We ran r2SCAN on monoclinic Ir2PbSn3Ge2 (P21) and found that its net magnetic moment is 0.00 μB/atom.
When trigonal Ti2Cd4N (P-3m1) is calculated with r2SCAN, the net magnetic moment is 0.00 μB/atom.
We ran r2SCAN on cubic CoSnGe (F-43m) and found that its net magnetic moment is 0.00 μB/atom.
We ran r2SCAN on tetragonal Pt3PbSn5 (P4/nmm) and found that its net magnetic moment is 0.00 μB/atom.
When tetragonal Ti9Ta3Pd16 (P4/mmm) is calculated with r2SCAN, the net magnetic moment is 0.00 μB/atom.
We ran r2SCAN on orthorhombic CaMoB4 (Pbam) (remark: the magnetic order is undecided) and found that its net magnetic moment is 0.00 μB/atom.
We ran r2SCAN on monoclinic ScHf3TiMoN6 (C2) and found that its net magnetic moment is 0.00 μB/atom.
When CaMg2Zr3N6 (R3m) is calculated with r2SCAN, the net magnetic moment is 0.00 μB/atom.
When monoclinic Cu4Si4As4SeS3 (Cm) is calculated with HSE06, the net magnetic moment is 0.00 μB/atom.
We ran r2SCAN on cubic NiBe3 (Pm-3m) and found that its net magnetic moment is 0.00 μB/atom.
We ran r2SCAN on cubic Sc3NbC3 (Pm-3m) and found that its net magnetic moment is 0.00 μB/atom.
When monoclinic LaSiO2N (C2/c) is calculated with r2SCAN, the net magnetic moment is 0.00 μB/atom.
We ran r²SCAN+rVV10 on orthorhombic Li2Ca2SiTe (Pmc21) and found that its net magnetic moment is 0.00 μB/atom.
When orthorhombic RbNbTeO6 (Ima2) is calculated with r2SCAN, the net magnetic moment is 0.00 μB/atom.
When rhombohedral Ni16Si7PoO32 (R3m) is calculated with r²SCAN+U (remark: the magnetic order is undecided), the net magnetic moment is 0.21 μB/atom.
We ran r2SCAN on triclinic Hf26O49Se3 (P1) and found that its net magnetic moment is 0.00 μB/atom.